A (001) slab of hessite (Ag2Te) (t_film = 11.6 Å) was studied in PBE (remark: doubtful), where its electronic density of states near the Fermi level (within about 0.2 eV) equals 0.039 states/eV per atom.

Within PBEsol, the (11-20) surface of HfNbCN in P3m1 (6.2 Å film) is found to have an electronic density of states near the Fermi level (within about 0.2 eV) of 0.594 states/eV per atom.

beta-NiAl was studied in PBE, where its electronic density of states near the Fermi level (within about 0.2 eV) equals 0.416 states/eV per atom and its average Fermi velocity equals 7.308 10⁵ m/s.

A (101) slab of MnSi2 in I4/mcm (t_film = 5.4 Å) was studied in PW91 (remark: doubtful), where its electronic density of states near the Fermi level (within about 0.2 eV) equals 0.905 states/eV per atom.

Within PBE, a (010)-oriented slab of PdNiGeSi (approximately 12 Å thick, indexed in the ordered unit cell, with Ta on the outermost Ge sites) is found to have an electronic density of states near the Fermi level (within about 0.2 eV) of 0.592 states/eV per atom, a spin polarization near the Fermi level of 28.14 % and a maximum local spin moment of 0.568 Bohr magnetons.

A (110)-oriented slab of BP (approximately 8 Å thick, with Sb on the outermost P sites) was studied in PBE+D3, where its electronic density of states near the Fermi level (within about 0.2 eV) equals 0.256 states/eV per atom.

Within PBE, a (111) slab of Mo (t_film = 7.3 Å) is found to have an electronic density of states near the Fermi level (within about 0.2 eV) of 0.963 states/eV per atom.

The (110) surface of B2 AgSc in Pm-3m (14.4 Å film) was studied in WC, where its electronic density of states near the Fermi level (within about 0.2 eV) equals 1.010 states/eV per atom.

Within r2SCAN, a (110) slab of HfNbC2 in P4/mmm (t_film = 4.5 Å) is found to have an electronic density of states near the Fermi level (within about 0.2 eV) of 0.290 states/eV per atom.

A (001) slab of TiSe in Pnma (t_film = 9.3 Å) was studied in r2SCAN, where its electronic density of states near the Fermi level (within about 0.2 eV) equals 1.352 states/eV per atom.

Within r2SCAN, a (11-20) slab of WTiC2 in P-6m2 (t_film = 3.6 Å) (remark: doubtful: the k-mesh, or the interpolation on it, may be too coarse) is found to have an electronic density of states near the Fermi level (within about 0.2 eV) of 0.601 states/eV per atom.

The (11-20) surface of L11 NiCu in R-3m (3.7 Å film) was studied in PBEsol, where its electronic density of states near the Fermi level (within about 0.2 eV) equals 1.009 states/eV per atom, its spin polarization near the Fermi level equals -46.99 % and its maximum local spin moment equals 0.540 Bohr magnetons.

Within PBE, a (001)-oriented slab of InP (approximately 14 Å thick, with Al on the outermost In sites) (remark: doubtful) is found to have an electronic density of states near the Fermi level (within about 0.2 eV) of 0.518 states/eV per atom.

Within PBE, a (0001) slab of hcp Cu in P63/mmc (t_film = 8.3 Å) is found to have an electronic density of states near the Fermi level (within about 0.2 eV) of 0.352 states/eV per atom.

Within PW91, CuAl2 in Cmmm is found to have an electronic density of states near the Fermi level (within about 0.2 eV) of 0.342 states/eV per atom.

The (11-20) surface of HfMoN2 in P-6m2 (5.4 Å film) was studied in PBE, where its electronic density of states near the Fermi level (within about 0.2 eV) equals 0.237 states/eV per atom.

A (001)-oriented slab of YNi (approximately 11 Å thick, with Cr on the outermost Ni sites) was studied in PW91, where its electronic density of states near the Fermi level (within about 0.2 eV) equals 0.889 states/eV per atom, its spin polarization near the Fermi level equals -11.84 % and its maximum local spin moment equals 4.209 Bohr magnetons.

Within LDA, a (100) slab of LaCoSi in P4/nmm (t_film = 10.1 Å) is found to have an electronic density of states near the Fermi level (within about 0.2 eV) of 0.602 states/eV per atom and a maximum local spin moment of 0.000 Bohr magnetons.

A (100)-oriented slab of MnAlGe (approximately 10 Å thick, with Cr on the outermost Mn sites) was studied in PBE, where its electronic density of states near the Fermi level (within about 0.2 eV) equals 0.538 states/eV per atom, its spin polarization near the Fermi level equals -10.75 % and its maximum local spin moment equals 2.354 Bohr magnetons.

A (100) slab of NiIrSi2 in Pmn21 (t_film = 6.9 Å) was studied in r2SCAN, where its electronic density of states near the Fermi level (within about 0.2 eV) equals 0.483 states/eV per atom.

Within PBE, a (11-20) slab of TaNbC in P3m1 (t_film = 4.7 Å) is found to have an electronic density of states near the Fermi level (within about 0.2 eV) of 0.825 states/eV per atom.

A (001) slab of Ni3In2Bi2 in C2/m (t_film = 5.1 Å) was studied in vdW-DF-C09, where its electronic density of states near the Fermi level (within about 0.2 eV) equals 0.618 states/eV per atom.

Fe5Ni in Cmmm was studied in AM05, where its electronic density of states near the Fermi level (within about 0.2 eV) equals 1.042 states/eV per atom, its spin polarization near the Fermi level equals 13.58 % and its maximum local spin moment equals 2.342 Bohr magnetons.

A (11-20) slab of ScTaC2 in R-3m (t_film = 6.3 Å) was studied in PBEsol, where its electronic density of states near the Fermi level (within about 0.2 eV) equals 0.205 states/eV per atom.